Relaxed structures from a DFT study of the etch step (*Ge)2(*SiH)Ge• + C2F6(g) → (*Ge)2(*SiH)GeF + CF3(CF2)(g) (the dangling bond taking F from C2F6) on Si0.5Ge0.5(100)-(2×1), with one H on each dimer atom

They can include metastable forms, forms that only their symmetry keeps from distorting, and reference structures, such as a clean host or a free molecule. Many lattices were held, and may come from another functional. Learned potentials proposed many of the starting structures, and made any amorphous part.

A slab (2 C, 6 F, 28 Ge, 23 H and 28 Si atoms, net moment 1 μB), relaxed in r2SCAN+rVV10 with the first 32 atoms held:
87
Lattice="11.0667 0 0 0 11.0667 0 0 0 27.5" pbc="T T F"
H 3.598 0.842 6.015
H 9.121 0.841 6.005
H 4.704 1.916 6.021
H 10.257 1.954 6.036
H 0.807 3.582 6.037
H 6.372 3.599 6.016
H 1.93 4.685 6.029
H 7.483 4.721 6.046
H 9.133 6.326 6.044
H 3.584 6.371 6
H 4.724 7.489 6.036
H 10.237 7.505 6.044
H 0.831 9.102 6.049
H 6.342 9.119 6.042
H 1.928 10.234 6.016
H 7.467 10.225 6.018
Ge 2.767 0 6.959
Ge 8.3 0 6.959
Si 0 2.767 6.959
Ge 5.533 2.767 6.959
Ge 2.767 5.533 6.959
Si 8.3 5.533 6.959
Si 0 8.3 6.959
Si 5.533 8.3 6.959
Si 1.383 1.383 8.343
Ge 6.917 1.383 8.343
Si 4.15 4.15 8.343
Ge 9.683 4.15 8.343
Si 1.383 6.917 8.343
Si 6.917 6.917 8.343
Ge 4.15 9.683 8.343
Ge 9.683 9.683 8.343
Si 2.723 2.809 9.672
Si 0.052 5.514 9.705
Ge 5.533 5.534 9.726
Ge 2.754 8.279 9.746
Si 8.256 8.301 9.688
Si 5.55 11.048 9.717
Ge 11.065 0.046 9.764
Ge 8.334 2.74 9.793
Ge 4.117 1.386 10.988
Ge 9.664 6.9 10.994
Si 1.366 4.125 11.132
Si 6.935 4.163 11.071
Si 1.396 9.702 11.063
Si 9.716 1.396 11.238
Ge 4.16 6.919 11.231
Ge 6.907 9.666 11.173
Ge 5.532 2.783 12.38
Si 8.27 5.543 12.371
Ge 11.049 8.329 12.375
Si 2.771 11.053 12.358
Si 0.041 2.761 12.581
Ge 2.721 5.488 12.62
Si 5.539 8.309 12.649
Ge 8.341 11.056 12.649
Si 1.461 1.283 13.819
Si 4.083 9.776 13.841
Ge 6.835 1.435 13.948
Ge 9.635 4.224 13.861
Si 6.983 6.843 13.854
Ge 1.282 6.983 13.937
Si 9.78 9.61 13.935
Ge 4.217 4.082 13.964
Si 4.994 0.451 15.115
Si 6.057 5.089 15.122
Si 10.521 6.043 15.144
Ge 8.796 7.777 15.136
Ge 2.27 8.873 15.13
Si 0.518 10.593 15.075
Ge 3.256 2.171 15.154
Ge 7.776 3.325 15.191
H 5.343 0.034 16.503
H 5.713 5.506 16.513
H 10.862 5.644 16.541
H 0.204 11.016 16.469
H 2.82 2.504 16.598
H 8.362 8.135 16.574
H 2.669 8.539 16.586
F 8.44 0.127 16.921
C 8.116 0.04 18.215
F 7.234 10.122 18.38
F 7.567 1.191 18.602
F 9.948 9.683 18.654
F 10.254 0.752 18.916
C 9.382 10.821 19.057
F 9.05 10.71 20.343

A slab (2 C, 6 F, 28 Ge, 23 H and 28 Si atoms, net moment 1 μB), relaxed in r2SCAN+rVV10 with the first 32 atoms held:
87
Lattice="11.0667 0 0 0 11.0667 0 0 0 27.5" pbc="T T F"
H 3.598 0.842 6.015
H 9.121 0.841 6.005
H 4.704 1.916 6.021
H 10.257 1.954 6.036
H 0.807 3.582 6.037
H 6.372 3.599 6.016
H 1.93 4.685 6.029
H 7.483 4.721 6.046
H 9.133 6.326 6.044
H 3.584 6.371 6
H 4.724 7.489 6.036
H 10.237 7.505 6.044
H 0.831 9.102 6.049
H 6.342 9.119 6.042
H 1.928 10.234 6.016
H 7.467 10.225 6.018
Ge 2.767 0 6.959
Ge 8.3 0 6.959
Si 0 2.767 6.959
Ge 5.533 2.767 6.959
Ge 2.767 5.533 6.959
Si 8.3 5.533 6.959
Si 0 8.3 6.959
Si 5.533 8.3 6.959
Si 1.383 1.383 8.343
Ge 6.917 1.383 8.343
Si 4.15 4.15 8.343
Ge 9.683 4.15 8.343
Si 1.383 6.917 8.343
Si 6.917 6.917 8.343
Ge 4.15 9.683 8.343
Ge 9.683 9.683 8.343
Si 2.726 2.807 9.672
Si 0.053 5.512 9.704
Ge 5.532 5.533 9.728
Ge 2.753 8.28 9.746
Si 8.256 8.3 9.687
Si 5.551 11.048 9.717
Ge 11.064 0.046 9.765
Ge 8.333 2.741 9.793
Ge 4.119 1.386 10.991
Ge 9.665 6.9 10.99
Si 1.368 4.123 11.13
Si 6.933 4.163 11.072
Si 1.395 9.703 11.064
Si 9.714 1.398 11.239
Ge 4.159 6.919 11.231
Ge 6.907 9.664 11.17
Ge 5.538 2.772 12.388
Si 8.274 5.547 12.368
Ge 11.048 8.326 12.374
Si 2.767 11.056 12.361
Si 0.046 2.758 12.578
Ge 2.718 5.488 12.619
Si 5.536 8.312 12.647
Ge 8.345 11.048 12.646
Si 1.458 1.282 13.827
Si 4.076 9.773 13.838
Ge 9.657 4.243 13.853
Si 6.985 6.851 13.851
Ge 1.279 6.981 13.937
Si 9.782 9.607 13.936
Ge 6.817 1.396 13.959
Ge 4.208 4.076 13.961
Si 4.971 0.439 15.137
Ge 7.744 3.351 15.093
Si 6.031 5.113 15.119
Ge 8.792 7.784 15.146
Ge 2.266 8.869 15.128
Si 0.516 10.589 15.081
Ge 3.247 2.174 15.167
Si 10.521 6.052 15.161
H 5.312 0.004 16.518
H 5.733 5.488 16.53
H 0.203 10.997 16.476
H 2.809 2.516 16.608
H 10.866 5.644 16.552
H 8.357 8.151 16.58
H 2.674 8.532 16.58
F 8.2 3.035 16.782
F 8.522 0.192 16.955
C 8.301 0.351 18.267
F 7.036 0.723 18.457
F 10.521 1.107 18.658
C 9.24 1.382 18.848
F 8.471 10.212 18.851
F 8.983 1.678 20.11

A slab (2 C, 6 F, 28 Ge, 23 H and 28 Si atoms, net moment 1 μB), relaxed in r2SCAN+rVV10 with the first 32 atoms held:
87
Lattice="11.0667 0 0 0 11.0667 0 0 0 27.5" pbc="T T F"
H 3.598 0.842 6.015
H 9.121 0.841 6.005
H 4.704 1.916 6.021
H 10.257 1.954 6.036
H 0.807 3.582 6.037
H 6.372 3.599 6.016
H 1.93 4.685 6.029
H 7.483 4.721 6.046
H 9.133 6.326 6.044
H 3.584 6.371 6
H 4.724 7.489 6.036
H 10.237 7.505 6.044
H 0.831 9.102 6.049
H 6.342 9.119 6.042
H 1.928 10.234 6.016
H 7.467 10.225 6.018
Ge 2.767 0 6.959
Ge 8.3 0 6.959
Si 0 2.767 6.959
Ge 5.533 2.767 6.959
Ge 2.767 5.533 6.959
Si 8.3 5.533 6.959
Si 0 8.3 6.959
Si 5.533 8.3 6.959
Si 1.383 1.383 8.343
Ge 6.917 1.383 8.343
Si 4.15 4.15 8.343
Ge 9.683 4.15 8.343
Si 1.383 6.917 8.343
Si 6.917 6.917 8.343
Ge 4.15 9.683 8.343
Ge 9.683 9.683 8.343
Si 2.724 2.809 9.673
Si 0.053 5.512 9.705
Ge 5.533 5.534 9.726
Ge 2.754 8.279 9.746
Si 8.256 8.3 9.689
Si 5.551 11.047 9.718
Ge 11.063 0.046 9.762
Ge 8.333 2.739 9.792
Ge 4.115 1.383 10.989
Ge 9.665 6.899 10.994
Si 1.367 4.125 11.134
Si 6.935 4.164 11.069
Si 1.393 9.702 11.061
Si 9.716 1.397 11.238
Ge 4.161 6.919 11.23
Ge 6.908 9.666 11.174
Ge 5.529 2.787 12.379
Si 8.269 5.545 12.371
Ge 11.05 8.328 12.374
Si 2.763 11.054 12.358
Si 0.042 2.759 12.58
Ge 2.722 5.49 12.621
Si 5.538 8.308 12.649
Ge 8.343 11.056 12.649
Si 1.459 1.284 13.824
Si 4.078 9.774 13.834
Ge 6.83 1.432 13.945
Ge 9.639 4.228 13.857
Si 6.984 6.846 13.856
Ge 1.284 6.984 13.936
Si 9.782 9.608 13.935
Ge 4.215 4.082 13.967
Si 4.987 0.447 15.11
Si 6.057 5.09 15.122
Si 10.525 6.043 15.144
Ge 8.799 7.777 15.139
Ge 2.27 8.874 15.131
Si 0.517 10.592 15.079
Ge 3.255 2.172 15.159
Ge 7.774 3.328 15.176
H 5.325 0.01 16.493
H 5.714 5.502 16.514
H 10.866 5.638 16.538
H 0.2 11.01 16.475
H 2.823 2.503 16.606
H 8.367 8.134 16.579
H 2.676 8.538 16.584
F 8.308 0.06 16.763
C 8.654 0.3 18.032
F 9.422 1.388 18.075
F 6.695 1.56 18.417
F 9.34 10.325 18.499
F 6.617 10.497 18.844
C 7.384 0.519 18.887
F 7.729 0.762 20.151

A slab (2 C, 6 F, 28 Ge, 23 H and 28 Si atoms, net moment 1 μB), relaxed in r2SCAN+rVV10 with the first 32 atoms held:
87
Lattice="11.0667 0 0 0 11.0667 0 0 0 27.5" pbc="T T F"
H 3.598 0.842 6.015
H 9.121 0.841 6.005
H 4.704 1.916 6.021
H 10.257 1.954 6.036
H 0.807 3.582 6.037
H 6.372 3.599 6.016
H 1.93 4.685 6.029
H 7.483 4.721 6.046
H 9.133 6.326 6.044
H 3.584 6.371 6
H 4.724 7.489 6.036
H 10.237 7.505 6.044
H 0.831 9.102 6.049
H 6.342 9.119 6.042
H 1.928 10.234 6.016
H 7.467 10.225 6.018
Ge 2.767 0 6.959
Ge 8.3 0 6.959
Si 0 2.767 6.959
Ge 5.533 2.767 6.959
Ge 2.767 5.533 6.959
Si 8.3 5.533 6.959
Si 0 8.3 6.959
Si 5.533 8.3 6.959
Si 1.383 1.383 8.343
Ge 6.917 1.383 8.343
Si 4.15 4.15 8.343
Ge 9.683 4.15 8.343
Si 1.383 6.917 8.343
Si 6.917 6.917 8.343
Ge 4.15 9.683 8.343
Ge 9.683 9.683 8.343
Si 2.723 2.809 9.672
Si 0.053 5.512 9.705
Ge 5.534 5.533 9.727
Ge 2.755 8.278 9.746
Si 8.257 8.3 9.689
Si 5.551 11.047 9.718
Ge 11.064 0.046 9.763
Ge 8.334 2.74 9.793
Ge 4.116 1.384 10.988
Ge 9.664 6.898 10.994
Si 1.366 4.124 11.133
Si 6.936 4.163 11.071
Si 1.394 9.702 11.061
Si 9.716 1.396 11.238
Ge 4.161 6.918 11.231
Ge 6.908 9.666 11.173
Ge 5.532 2.783 12.38
Si 8.269 5.544 12.372
Ge 11.05 8.328 12.373
Si 2.767 11.054 12.357
Si 0.042 2.759 12.581
Ge 2.722 5.487 12.62
Si 5.539 8.308 12.649
Ge 8.342 11.056 12.648
Si 1.461 1.283 13.823
Si 4.081 9.775 13.834
Ge 6.833 1.433 13.948
Ge 9.639 4.226 13.859
Si 6.984 6.845 13.857
Ge 1.284 6.983 13.936
Si 9.781 9.608 13.932
Ge 4.217 4.081 13.966
Si 4.991 0.447 15.114
Si 6.058 5.088 15.122
Si 10.523 6.044 15.145
Ge 8.797 7.779 15.139
Ge 2.272 8.872 15.127
Si 0.518 10.59 15.075
Ge 3.257 2.17 15.157
Ge 7.775 3.328 15.182
H 5.328 0.014 16.5
H 5.715 5.501 16.513
H 10.862 5.643 16.541
H 0.198 11.006 16.471
H 2.826 2.503 16.604
H 8.37 8.141 16.579
H 2.678 8.537 16.581
F 8.284 0.077 16.828
F 9.432 1.492 18.014
C 8.66 0.408 18.067
F 6.709 1.695 18.415
F 9.356 10.466 18.591
C 7.413 0.69 18.938
F 6.646 10.669 18.995
F 7.793 1.02 20.173

A slab (2 C, 6 F, 28 Ge, 23 H and 28 Si atoms, net moment 1 μB), relaxed in r2SCAN+rVV10 with the first 32 atoms held:
87
Lattice="11.0667 0 0 0 11.0667 0 0 0 27.5" pbc="T T F"
H 3.598 0.842 6.015
H 9.121 0.841 6.005
H 4.704 1.916 6.021
H 10.257 1.954 6.036
H 0.807 3.582 6.037
H 6.372 3.599 6.016
H 1.93 4.685 6.029
H 7.483 4.721 6.046
H 9.133 6.326 6.044
H 3.584 6.371 6
H 4.724 7.489 6.036
H 10.237 7.505 6.044
H 0.831 9.102 6.049
H 6.342 9.119 6.042
H 1.928 10.234 6.016
H 7.467 10.225 6.018
Ge 2.767 0 6.959
Ge 8.3 0 6.959
Si 0 2.767 6.959
Ge 5.533 2.767 6.959
Ge 2.767 5.533 6.959
Si 8.3 5.533 6.959
Si 0 8.3 6.959
Si 5.533 8.3 6.959
Si 1.383 1.383 8.343
Ge 6.917 1.383 8.343
Si 4.15 4.15 8.343
Ge 9.683 4.15 8.343
Si 1.383 6.917 8.343
Si 6.917 6.917 8.343
Ge 4.15 9.683 8.343
Ge 9.683 9.683 8.343
Si 2.722 2.809 9.673
Si 0.053 5.511 9.706
Ge 5.534 5.534 9.727
Ge 2.755 8.279 9.746
Si 8.256 8.299 9.688
Si 5.549 11.048 9.718
Ge -0.001 0.046 9.763
Ge 8.335 2.74 9.793
Ge 4.113 1.384 10.99
Ge 9.665 6.898 10.992
Si 1.367 4.124 11.135
Si 6.938 4.165 11.071
Si 1.397 9.705 11.062
Si 9.72 1.399 11.238
Ge 4.162 6.919 11.231
Ge 6.905 9.664 11.172
Ge 5.529 2.788 12.377
Si 8.274 5.544 12.375
Ge 11.05 8.329 12.366
Si 2.764 11.056 12.365
Si 0.044 2.76 12.587
Ge 2.723 5.489 12.621
Ge 8.345 11.053 12.639
Si 5.537 8.309 12.652
Si 1.458 1.284 13.837
Si 4.079 9.775 13.842
Ge 6.83 1.426 13.934
Ge 9.639 4.226 13.866
Si 6.984 6.845 13.857
Ge 1.284 6.988 13.928
Si 9.783 9.609 13.925
Ge 4.216 4.081 13.969
Si 4.995 0.448 15.117
Si 6.061 5.086 15.122
Si 10.528 6.051 15.142
Ge 8.8 7.783 15.134
Ge 2.264 8.873 15.13
Si 0.507 10.59 15.084
Ge 3.259 2.172 15.166
Ge 7.767 3.317 15.168
H 5.362 0.03 16.502
H 5.729 5.491 16.519
H 10.884 5.672 16.54
H 0.166 10.992 16.479
H 2.832 2.504 16.614
H 8.375 8.158 16.572
H 2.671 8.529 16.582
F 10.816 2.753 17.146
F 8.746 1.207 18.046
F 9.32 3.93 18.201
C 10.263 2.997 18.337
C 9.64 1.7 18.904
F 10.594 0.793 19.109
F 0.136 3.448 19.167
F 9.034 1.962 20.062

A slab (2 C, 6 F, 28 Ge, 23 H and 28 Si atoms, net moment 1 μB), relaxed in r2SCAN+rVV10 with the first 32 atoms held:
87
Lattice="11.0667 0 0 0 11.0667 0 0 0 27.5" pbc="T T F"
H 3.598 0.842 6.015
H 9.121 0.841 6.005
H 4.704 1.916 6.021
H 10.257 1.954 6.036
H 0.807 3.582 6.037
H 6.372 3.599 6.016
H 1.93 4.685 6.029
H 7.483 4.721 6.046
H 9.133 6.326 6.044
H 3.584 6.371 6
H 4.724 7.489 6.036
H 10.237 7.505 6.044
H 0.831 9.102 6.049
H 6.342 9.119 6.042
H 1.928 10.234 6.016
H 7.467 10.225 6.018
Ge 2.767 0 6.959
Ge 8.3 0 6.959
Si 0 2.767 6.959
Ge 5.533 2.767 6.959
Ge 2.767 5.533 6.959
Si 8.3 5.533 6.959
Si 0 8.3 6.959
Si 5.533 8.3 6.959
Si 1.383 1.383 8.343
Ge 6.917 1.383 8.343
Si 4.15 4.15 8.343
Ge 9.683 4.15 8.343
Si 1.383 6.917 8.343
Si 6.917 6.917 8.343
Ge 4.15 9.683 8.343
Ge 9.683 9.683 8.343
Si 2.724 2.809 9.673
Si 0.053 5.512 9.705
Ge 5.532 5.534 9.726
Ge 2.754 8.28 9.746
Si 8.257 8.3 9.69
Si 5.551 11.046 9.718
Ge 11.064 0.046 9.763
Ge 8.333 2.739 9.792
Ge 4.115 1.382 10.99
Ge 9.667 6.899 10.994
Si 1.368 4.126 11.134
Si 6.935 4.163 11.069
Si 1.394 9.703 11.061
Si 9.716 1.396 11.237
Ge 4.162 6.921 11.23
Ge 6.907 9.665 11.176
Ge 5.53 2.787 12.379
Si 8.267 5.546 12.369
Ge 11.051 8.329 12.374
Si 2.765 11.053 12.36
Si 0.043 2.759 12.578
Ge 2.725 5.492 12.62
Ge 8.344 11.054 12.649
Si 5.537 8.308 12.652
Si 1.458 1.284 13.822
Si 4.079 9.775 13.841
Ge 6.832 1.431 13.946
Ge 9.641 4.228 13.853
Si 6.985 6.844 13.858
Ge 1.288 6.988 13.936
Si 9.783 9.608 13.935
Ge 4.217 4.085 13.967
Si 4.987 0.453 15.113
Si 6.061 5.088 15.125
Si 10.529 6.042 15.139
Ge 8.803 7.775 15.138
Ge 2.268 8.878 15.137
Si 0.513 10.597 15.081
Ge 3.252 2.176 15.156
Ge 7.78 3.324 15.178
H 5.324 0.029 16.502
H 5.717 5.5 16.516
H 10.868 5.634 16.533
H 0.188 11.023 16.471
H 2.818 2.506 16.602
H 8.376 8.125 16.58
H 2.672 8.539 16.59
F 8.302 0.01 16.85
C 7.97 0.018 18.145
F 7.316 1.145 18.419
F 7.177 10.044 18.398
F 9.907 9.869 18.725
F 10.037 0.971 18.766
C 9.248 10.992 19.011
F 8.918 10.987 20.302
